First-principles data

reaction Ni(iPr-dad)2* → Ni(CH3CH(CH3)NCHCHNC(CH3)CH3)(iPr-dad)* + H* on Ni/Si-terminated NiSi(010) (axes b < a < c), iPr-dad: 1,4-diisopropyl-1,4-diazabutadiene by r2SCAN+rVV10//rev-vdW-DF2 (remark: the same calculation in rev-vdW-DF2 missed its lab check) => activation energy from the adsorbed reactant 1.15 eV, transition-state energy referenced to the vapor-phase reactant -2.74 eV
reaction SiH3N(CH3)2* → N(CH3)2* + SiH3* on Si-terminated NiSi2(111) precovered with 3.5 N(CH3)2 per nm², supercell area of 1.15 nm² by r2SCAN+rVV10//rev-vdW-DF2 (remark: the same calculation in rev-vdW-DF2 missed its lab check on clean surfaces' barriers; the layer rearranges into a higher form than its reference, and a lower one may exist) => activation energy from the adsorbed reactant 1.37 eV, transition-state energy referenced to the vapor-phase reactant 0.88 eV